Simulation summary

Compound & Space group & Case & Theory & Result \\
\hline
IrNi3GeSi3 & Pm & -0.75% biaxial strain in the (001) plane & DFT-PBEsol & maximum first-shell bond length around germanium 2.734 Å; out-of-plane strain normal to (001) 0.784 % \\
ordered PtGe$_{0.25}$Si$_{0.75}$ & Pmc2$_{1}$ & +1% [010] uniaxial strain & DFT-r2SCAN & maximum first-shell bond length around germanium 2.936 Å; average transverse strain -0.337 % \\
GeSi$_{2}$O$_{6}$ & C2 & +2% [100] uniaxial strain & DFT-PBE & maximum first-shell bond length around germanium 1.756 Å; average transverse strain -0.369 % \\
ordered Sn$_{0.125}$Si$_{0.375}$Ge$_{0.5}$ & Amm2 & +1.2% [010] uniaxial strain & DFT-PBEsol & maximum first-shell bond length around germanium 2.588 Å; average transverse strain -0.264 % \\
SnGe$_{3}$HfSiN$_{8}$ & Pm & -0.75% [100] uniaxial strain & DFT-PBE & maximum first-shell bond length around germanium 1.934 Å; average transverse strain 0.237 % \\
Y$_{2}$GeSiO$_{7}$ & Cm & +3% [001] uniaxial strain & DFT-r2SCAN & maximum first-shell bond length around germanium 1.755 Å; average transverse strain -1.003 % \\
Si$_{2}$GeN$_{4}$ & P2$_{1}$/m & +1% [100] uniaxial strain & DFT (LDA) & maximum first-shell bond length around germanium 1.845 Å; average transverse strain -0.282 % \\
GeSc2Se2Te2 & Imm2 & at 4 GPa & DFT-PBE & maximum first-shell bond length around germanium 3.038 Å; volumetric change -6.689 % \\
MgGeSb$_{2}$ & Pna2$_{1}$ & +1% biaxial strain parallel to (001) & DFT-PBEsol & maximum first-shell bond length around germanium 2.662 Å; out-of-plane strain normal to (001) -0.701 % \\
CoNiGeSi & Pmm2 & -2.25% [100] uniaxial strain & DFT-PBEsol & maximum first-shell bond length around germanium 2.864 Å; average transverse strain 0.860 % \\
MgGeO$_{2}$ & Cmc2$_{1}$ & - & rev-vdW-DF2 & maximum first-shell bond length around germanium 2.196 Å \\
Pt$_{3}$Zn$_{3}$Ge$_{2}$ & Pm & -0.8% biaxial strain parallel to (001) & DFT-PBEsol & maximum first-shell bond length around germanium 2.705 Å; out-of-plane strain normal to (001) 1.483 % \\
ordered TiSi$_{0.75}$Ge$_{0.25}$ & Fmmm & -1.2% [001] uniaxial strain & DFT-r2SCAN & maximum first-shell bond length around germanium 2.851 Å; average transverse strain 0.349 % \\
Ge$_{2}$BiSbTe$_{5}$ & Cm & -1.5% biaxial strain parallel to (001) & DFT-r2SCAN & maximum first-shell bond length around germanium 3.398 Å; out-of-plane strain normal to (001) 0.867 % \\
ordered Ge$_{0.5}$Si$_{0.5}$O$_{2}$ & Cmmm & - & DFT-PBEsol & maximum first-shell bond length around germanium 1.925 Å \\
Mg$_{2}$CdGe$_{3}$O$_{6}$ & Cm & P = 6 GPa & DFT-PBEsol & maximum first-shell bond length around germanium 2.102 Å; volumetric change -12.04 % \\
PbGeO$_{2}$ & Cm & P = 8 GPa & rev-vdW-DF2 & maximum first-shell bond length around germanium 1.976 Å; volumetric change -15.48 % \\
AlGeSiO$_{6}$ & P2 & -0.8% biaxial strain parallel to (001) & DFT (LDA) & maximum first-shell bond length around germanium 1.745 Å; out-of-plane strain normal to (001) 1.190 % \\
HfCo$_{5}$NiGe$_{6}$ & Cmm2 & +1.5% [100] uniaxial strain & DFT-PBEsol & maximum first-shell bond length around germanium 2.630 Å; average transverse strain -0.335 % \\
ordered Ge$_{0.875}$Si$_{0.125}$ & Cmm2 & +2% biaxial strain parallel to (001) & DFT-r2SCAN & maximum first-shell bond length around germanium 2.514 Å; out-of-plane strain normal to (001) -0.712 % \\
PtNiGe2 & Pmc21 & -1.6% biaxial strain in the (001) plane & DFT-PBE & maximum first-shell bond length around germanium 2.950 Å; out-of-plane strain normal to (001) 1.916 % \\
Sn$_{2}$Ge$_{3}$SSe$_{4}$ & Cm & +1% biaxial strain parallel to (001) & DFT-r2SCAN & maximum first-shell bond length around germanium 3.446 Å; out-of-plane strain normal to (001) -0.739 % \\
ordered GeS$_{0.25}$Se$_{0.75}$ & P2$_{1}$ & -1.2% [010] uniaxial strain & rev-vdW-DF2 & maximum first-shell bond length around germanium 2.625 Å; average transverse strain 0.347 % \\
CoCuGeSi & Pmc2$_{1}$ & -1.2% [010] uniaxial strain & DFT-PBEsol & maximum first-shell bond length around germanium 2.731 Å; average transverse strain 0.367 % \\